Q: What does HISS give for a (1 1 0)-oriented surface of PbYb (P4/mmm) (d<sub>slab</sub> = 12.5 Å)?
A: The WF is 3.43 eV.

Q: What does HSE06 give for a (1 1 0)-oriented surface of Ir<sub>2</sub>HfMg (P4/mmm) (d<sub>slab</sub> = 4.5 Å)?
A: The calculated band gap is 0.00 eV.

Task: estimate the r2SCAN result for Na substituting for Ca in BaCaGe (Pnma) (1 in 8).
Answer: unit-cell edge length a 8.567 angstrom, lattice parameter b 5.009 angstrom, unit-cell edge length c 9.296 angstrom, ⟨d<sub>NN</sub>⟩ (dopant site, 4-fold coordination) 3.207 angstrom and atomic volume change ΔΩ/Ω<sub>0</sub> -0.270 %

Task: estimate the PBEsol result for La2PTe (R3m).
Answer: Θ<sub>D</sub> (elastic) 256.5 K

Q: What does HSE06 give for the (100) surface of Sr2MgSb2 (Cmc21) (9.5 Å film)?
A: The calculated band gap is 1.07 eV.

Task: estimate the r2SCAN result for Ca substituting for In in Ti3InN (Pm-3m) (1 in 8) (remark: doubtful: the moment doesn't fit the electron count, so bands are partly filled on this k-mesh).
Answer: total magnetization of the cell 1.511 μ_B and largest local magnetic moment (spin contribution) 0.306 μ_B

Q: What does r2SCAN give for a (1 1 0)-oriented surface of Heusler SnPd<sub>2</sub>Mn (d<sub>slab</sub> = 8.9 Å)?
A: The calculated band gap is 0.00 eV.

Q: What does r2SCAN give for Sc substituting for Y (site 1 of 2) in LaY4In5 (P4/mmm) (1 in 16)?
A: The ΔE<sub>sub</sub> is 0.25 eV.

Q: What does r2SCAN give for a (100) thin film of Ba<sub>2</sub>As (thickness ~10 Å, Sr replacing the outermost Ba atoms)?
A: The WF is 2.04 eV.

Q: What does r2SCAN give for a (1 0 0)-oriented surface of Cu<sub>5</sub>Ni<sub>2</sub>Pt (I4/mmm) (d<sub>slab</sub> = 5.4 Å)?
A: The D(E) averaged from about 0.2 eV below to about 0.2 eV above E<sub>F</sub> is 0.677 states/eV per atom, the spin polarization near E<sub>F</sub> is -56.25 % and the largest local magnetic moment (spin contribution) is 0.608 μ_B.

Q: What does PBEsol give for Br substituting for F (3-fold site) in BaZrF6 (Cmme) (1 in 24)?
A: The ΔE<sub>sub</sub> is 3.67 eV.

Task: estimate the HSE06 result for a (10-10)-oriented surface of Ga<sub>3</sub>RuZr<sub>2</sub> (P6<sub>3</sub>/mmc) (d<sub>slab</sub> = 13.5 Å) (remark: doubtful: it includes the strain energy of another functional's geometry).
Answer: specific surface energy 1.63 J/m^2

Task: estimate the r2SCAN result for Ni substituting for Au (4-fold site) in InAu7Ge2 (I4/mmm) (7.14% Ni).
Answer: unit-cell edge length a 4.370 angstrom, unit-cell edge length c 19.38 angstrom, ⟨d<sub>NN</sub>⟩ (dopant site, 4-fold coordination) 2.444 angstrom and atomic volume change ΔΩ/Ω<sub>0</sub> -2.574 %

Task: estimate the r2SCAN result for Cu<sub>3</sub>AgCa<sub>2</sub>P<sub>4</sub> (P-4m2).
Answer: reflectance (589 nm) 28.12 %, refractive index at 589 nm 2.752, refractive index at 193 nm 1.574 and k (193 nm) 1.897

Q: What does PET-OMat-S+D3(BJ) (machine-learned potential) give for ordered Sn<sub>0.5</sub>Ge<sub>0.5</sub>Se<sub>2</sub> (P1)?
A: The shear modulus (VRH average) is 7.91 GPa, the VRH-averaged elastic modulus E is 20.46 GPa, the maximum zone-centre vibrational frequency of the computational cell is 299.1 cm^-1, the ν<sub>VRH</sub> is 0.293, the polycrystalline longitudinal sound velocity is 2.462 km/s and the speed of sound (shear waves, polycrystal) is 1.332 km/s.

Task: estimate the r2SCAN+SOC result for an As-for-Bi substitution (AsBi) in anti-Ruddlesden–Popper Bi<sub>2</sub>Ca<sub>4</sub>O (substituted fraction x = 1/10).
Answer: ΔE<sub>sub</sub> -0.79 eV